Computed values

Rh3Ni (111) surface (space group Pm-3m), 6.4 Å thin film / PBEsol+DMFT / calculated band gap E_g 0.0 eV
Au3In4 (space group I-43d), neutral vacancy on the In sublattice, supercell size: 28 atoms, chemical potential limit: Au-rich / r²SCAN / defect formation energy 0.4 eV
barium sulfate (100) surface (space group Pnma), 4.4 Å thin film / r2SCAN+D3(BJ)-ATM / electron affinity 1.1 eV
Y2ScRh3 (space group Cmmm) / PET-OMat-S (machine-learned potential) / Voigt–Reuss–Hill shear modulus 46.19 GPa / VRH-averaged elastic modulus E 122.0 GPa / ν (Hill average) 0.321 / aggregate compressional wave velocity V_P 4.774 km s⁻¹ / isotropic aggregate V_S 2.450 km s⁻¹ / elastic Debye temperature θ_D 305.5 K
ScPtAl (space group Pnma), (001) surface, 3.8 Å film / PBEsol / work function Φ 3.2 eV
Ba2Pd4ZnIn3 (space group C222), neutral vacancy on the Ba sublattice, 30 atoms per supercell, pure elements as reference / PET-OMAD-S (machine-learned potential) / defect formation energy 2.9 eV
MgCdZn2Te4 (space group I-4), Ga substituting for Zn (site 1 of 2), 1 in 8 / r²SCAN / a 6.357 Å / length of lattice vector c 12.60 Å / mean dopant-site bond length (CN = 4) 2.795 Å / change in cell volume per atom 1.256 %
zinc gallate spinel, Ge at the Zn position, 1-in-4 replacement / PBEsol / substitutional energy 2.3 eV
TiRh3 (10-10) surface (space group P63/mmc), 9.4 Å thin film / SevenNet-0 (machine-learned potential) / specific surface energy 1.9 J m⁻²
NaAgIn2Te4 (100) surface (space group I-42m), 6.4 Å thin film / r²SCAN / specific surface energy 0.5 J m⁻²
rock-salt indium monotelluride, Ag at the In position, 1-in-16 replacement / SOGGA / near-Fermi-level density of states (DOS, window half-width ≈ 0.4 eV) 0.379 states/eV per atom
ordered Cd0.5Zn0.5S0.5Se0.5 (space group P3m1), Cl at the S position (next to 4 Cd), 25% Cl doping / HSEsol (remark: doubtful) / net spin magnetization integrated over the cell 0.125 μB / largest on-site spin moment 0.043 μB